First-principles data

According to r2SCAN+SOC, a W dopant on a Ta site (WTa) (site 1 of 2) in AlMoN2Ta2 (space group P21/m, no. 11) (site fraction 1/8) has a density of electronic states g(E) within roughly 0.4 eV on either side of the Fermi level of 0.378 states/eV per atom.

At the GGA-PBEsol level, an Au dopant on a Mg site (AuMg) (10-fold site) in Al4BaMg8 (space group I4/mmm, no. 139) (site fraction 1/32) shows a density of electronic states g(E) within roughly 0.4 eV on either side of the Fermi level of 0.397 states/eV per atom.

At the vdW-DF2 level, a Mg dopant on a Zn site (MgZn) in AgBa4Zn (space group P4/mmm, no. 123) (site fraction 1/4) shows a density of electronic states g(E) within roughly 0.4 eV on either side of the Fermi level of 1.108 states/eV per atom.

According to GGA-PBEsol, a neutral H interstitial in Ba3Ga2 (space group P4/mbm) (40-atom cell) has a density of electronic states g(E) within roughly 0.4 eV on either side of the Fermi level of 1.168 states/eV per atom.

At the r²SCAN level, a substitutional Ga impurity (GaW) (14-fold site) in β-W (site fraction 1/32) shows a density of electronic states g(E) within roughly 0.4 eV on either side of the Fermi level of 0.415 states/eV per atom.

According to GGA-PBEsol, a neutral C interstitial in AgSn2 (space group I4/mmm) (27-atom cell) has a density of electronic states g(E) within roughly 0.4 eV on either side of the Fermi level of 0.387 states/eV per atom.

According to vdW-DF2, a neutral S vacancy in Cu3AsS4 (space group P-43m) (32-atom cell) has a density of electronic states g(E) within roughly 0.4 eV on either side of the Fermi level of 0.344 states/eV per atom.

According to HSE, La8Sb3As2S3 (space group C2/m) has a density of electronic states g(E) within roughly 0.4 eV on either side of the Fermi level of 0.301 states/eV per atom, a Hill-averaged shear modulus GH of 40.24 GPa, a Young's modulus E in the Hill approximation of 100.6 GPa, a mixing enthalpy with respect to R-3m La8As5S3 and R-3m La8Sb5S3 of 30.69 meV per atom, a Poisson's ratio (Voigt–Reuss–Hill average) of 0.250 and a polycrystalline longitudinal elastic wave velocity vl of 4.501 km s⁻¹.

According to DFT-LDA, Rh substituting for In in PdIn (space group Pm-3m) (25% Rh) has a density of electronic states g(E) within roughly 0.4 eV on either side of the Fermi level of 0.636 states/eV per atom.

At the GGA-PBEsol level, a neutral Y monovacancy (VY) (11-fold site) in RuSb2Y6 (space group P-62m, no. 189) (supercell of 27 atoms) shows a density of electronic states g(E) within roughly 0.4 eV on either side of the Fermi level of 0.979 states/eV per atom.

According to r2SCAN+rVV10, a neutral V-on-Te antisite (site 2 of 4) in WMo2VTe8 (space group Pmm2) (24-atom cell) has a density of electronic states g(E) within roughly 0.4 eV on either side of the Fermi level of 0.320 states/eV per atom, a spin polarization near the Fermi level of -11.16 %, a total spin moment ms of the cell of 2.542 μ_B and a maximum site-projected spin moment of 1.734 μ_B.

According to r2SCAN+D3(BJ), α-O4Sr2V has a density of electronic states g(E) within roughly 0.4 eV on either side of the Fermi level of 0.266 states/eV per atom, a spin polarization near the Fermi level of 94.86 % and a maximum site-projected spin moment of 0.858 μ_B.

According to GGA-PBEsol, As2CdCu5S6Se2 (space group P1, no. 1) (intermediate pair) has a density of electronic states g(E) within roughly 0.4 eV on either side of the Fermi level of 0.332 states/eV per atom and a pair interaction energy E_int (negative values indicate attraction) of -0.033 eV.

At the HSE level, FeZn13 (space group C2/m, no. 12) shows a density of electronic states g(E) within roughly 0.4 eV on either side of the Fermi level of 0.207 states/eV per atom.

At the N12 level, Nb6PdV (space group I4/mmm, no. 139) shows a density of electronic states g(E) within roughly 0.4 eV on either side of the Fermi level of 1.087 states/eV per atom.

According to HSE12s, a Pb dopant on a Sn site (PbSn) (site 1 of 2) in InSn3Te4 (space group P4/mmm, no. 123) (site fraction 1/12) has a density of electronic states g(E) within roughly 0.4 eV on either side of the Fermi level of 0.210 states/eV per atom.

According to HISS, a Ge dopant on a Ga site (GeGa) in CuGaPd2Sc4 (space group R-3m, no. 166) (site fraction 1/4) has a density of electronic states g(E) within roughly 0.4 eV on either side of the Fermi level of 0.472 states/eV per atom.

According to r2SCAN+rVV10, Co2YZn10 (space group C2/m, no. 12) has a density of electronic states g(E) within roughly 0.4 eV on either side of the Fermi level of 0.360 states/eV per atom, a spin polarization near the Fermi level of -0.99 % and a maximum site-projected spin moment of 1.549 μ_B.

At the r²SCAN level, Mg5Pt20Zn14Sn (space group I4/m) (remark: doubtful) shows a density of electronic states g(E) within roughly 0.4 eV on either side of the Fermi level of 0.226 states/eV per atom.

According to BLYP, an As dopant on a Co site (AsCo) in L12 Co3Ta (space group Pm-3m, no. 221) (site fraction 1/24) has a density of electronic states g(E) within roughly 0.4 eV on either side of the Fermi level of 0.864 states/eV per atom.

At the r2SCAN+SOC level, a neutral Ca monovacancy (VCa) (site 2 of 2) in AuCa2Sr2 (space group C2/m, no. 12) (supercell of 30 atoms) (remark: doubtful: a label or description may not fit the structure that was computed) shows a density of electronic states g(E) within roughly 0.4 eV on either side of the Fermi level of 0.941 states/eV per atom.

At the optPBE-vdW level, a neutral La monovacancy (VLa) (site 2 of 2) in CaLa3Se4 (space group Cmmm, no. 65) (supercell of 32 atoms) shows a density of electronic states g(E) within roughly 0.4 eV on either side of the Fermi level of 0.530 states/eV per atom.

At the optB86b-vdW level, a neutral Pt monovacancy (VPt) in CuPtSb (space group F-43m, no. 216) (supercell of 24 atoms) shows a density of electronic states g(E) within roughly 0.4 eV on either side of the Fermi level of 0.495 states/eV per atom.

According to HISS, Nb substituting for Hf in HfTiTe4 (space group Imma) (1 in 4) has a density of electronic states g(E) within roughly 0.4 eV on either side of the Fermi level of 0.275 states/eV per atom.